PBEsol on rescaled r2SCAN geometries gives a freestanding (110) thin film (t = 0.68 nm) of iridium (No. 225) (5 atomic layers, with 9.5 H atoms/nm² adsorbed in an ordered layer on the top face, 300 K, current along [001]) (remark: not checked against measurements; functionals differ widely on its moments) a Sharvin conductance per width GSh/W at a Fermi-level offset of -0.2 eV of 9.52 G₀/nm, a Sharvin conductance per width GSh/W at a Fermi-level offset of -0.1 eV of 10.7 G₀/nm, a Sharvin conductance per width GSh/W at a Fermi-level offset of +0.1 eV of 9.53 G₀/nm and a Sharvin conductance per width GSh/W at a Fermi-level offset of +0.2 eV of 9.96 G₀/nm.

optB88-vdW//rev-vdW-DF2 predicts that MoO2Br2 adsorbed on Br-precovered Mo(110) with 3.6 Br atoms per nm² (1.12 nm² cell) (remark: the same calculation in rev-vdW-DF2 missed its lab check on clean surfaces; the layer rearranges into a higher form than its reference, and a lower one may exist; it may split as it lands) has a binding energy to the surface (negative if bound) of -4.77 eV and an adsorption energy penalty vs. the clean surface (positive = weaker binding) of 0.60 eV.